Computed values

Crystal, System, Theory, Remark, Energy of the reaction-path end point relative to the neutral dangling bond and NH₃ at infinite separation [eV]
Ge dangling bond with three Ge back-bonds in the near-interface region of Ge(001) covered by SiO₂, "0.7 Å into the Ge from interface 1, total charge 0, reaction: Ge• + NH3 → Ge-NH2 + H", r2SCAN meta-GGA, "one path at one site in one model; the released atom ends up bonded, not free; the bonds that change differ from those named; the end differs between HSE06 and r2SCAN; not checked against measurements", 0.72
trivalent Si center back-bonded to two Si atoms and one O atom near the Si(001)/HfO₂ interface, "0.4 Å into the Si from interface 1, the upper (001) face of Si against HfO2, total charge 0, reaction: Si• + NH3 → Si-NH2 + H", r2SCAN meta-GGA, "one path at one site in one model; the bonds that change differ from those named; the released atom ends up bonded, not free; the products have a lower arrangement; not checked against measurements", 0.15
silicon dangling bond back-bonded to three oxygen atoms near the interface of SiO₂ with Si₀.₇₅Ge₀.₂₅(001) coherently strained to Si, "3.6 Å into the amorphous SiO2 from interface 2, total charge 0, reaction: Si• + NH3 → Si-NH2 + H", HSE06 hybrid DFT, one path at one site in one model; the bonds that change differ from those named; the products have a lower arrangement; not checked against measurements, -0.05